Crystal; Case; Functional; Result
Si2H6 adsorbed on (100)-oriented, Co/Si-terminated CoSi after prior adsorption of 4.3 PF3 per nm²; surface cell area 1.17 nm²; rev-vdW-DF2; "shortest Si–Co bond length between adsorbate and surface 2.48 Å; shortest H–Co bond length between adsorbate and surface 1.56 Å; largest Si-H bond length inside the adsorbate 1.67 Å; Si-Si bond length of the adsorbed species 2.36 Å"
SiHI2 on silicon-terminated CoSi2(111) with a pre-existing 1,4-diisopropyl-1,4-diazabutadiene (iPr-DAD) coverage of 0.7 per nm²; 1.49 nm² cell, iPr-dad: 1,4-diisopropyl-1,4-diazabutadiene; rev-vdW-DF2; "shortest Si–Co bond length between adsorbate and surface 2.27 Å; nearest-neighbor distance from adsorbate Si to surface Si 2.82 Å; largest I-Si bond length inside the adsorbate 2.58 Å; d(Si–H) in the adsorbate 1.50 Å"